Computed values

- gas-phase dissociative ionization e⁻ + TaF5(NCMe) → TaF4(NCMe)⁺ + F + 2 e⁻, NCMe: acetonitrile: B2GP-PLYP-D3(BJ)//ωB97X-D3(BJ) (remark: not checked against measurements) 0 K thermochemical threshold energy 12.29 eV
- gas-phase dissociative ionization e⁻ + TiCp2Me2 → TiCpMe2 + Cp⁺ + 2 e⁻: ωB97M-V//ωB97X-D3(BJ) (remark: not checked against measurements) 0 K thermochemical threshold energy 11.38 eV
- dissociative electron attachment to gas-phase TiCl2Br2 yielding Cl⁻ and TiClBr2: r2SCAN-D4//ωB97X-D3(BJ) (remark: not checked against measurements) 0 K thermochemical threshold energy 0.59 eV
- dissociative electron attachment to gas-phase MoBr3 yielding MoBr2⁻ + Br: B2GP-PLYP-D3(BJ)//ωB97X-D3(BJ) (remark: not checked against measurements) 0 K thermochemical threshold energy 0.86 eV